* amorphous SiO2 with 4.1 OH/nm², (cyclopentadienyl)tris(dimethylamido)hafnium adsorbed on a full inhibitor layer of octylphosphonic acid (bound by OctPO3H2 + OH* → PC8H18O3* + H2O; 4.1 per nm²), 1.45 nm² cell: transition-state theory on r2SCAN+rVV10 (remark: not checked against measurements; one patch of a glass that a learned potential made; the slab has a lower form; with estimated vibrations) log10 of the rate constant for non-dissociative desorption in s⁻¹ at 150 °C 12.2
* bare TiN(100), reaction HfCl4 → HfCl3* + Cl* at a full inhibitor layer of acetylacetone (enol) (bound by Hacac → C5H7O2* + ½ H2; 3.4 per nm²), 1.78 nm² cell: optB88-vdW//r2SCAN+rVV10 (remark: not checked against measurements; from a constrained structure, not a true saddle; the top may be a constrained point on the way into the layer) transition-state energy relative to the separated reactants 0.39 eV, transition-state energy difference between the inhibited and uninhibited surfaces (inhibited − uninhibited, each at its best site) 2.23 eV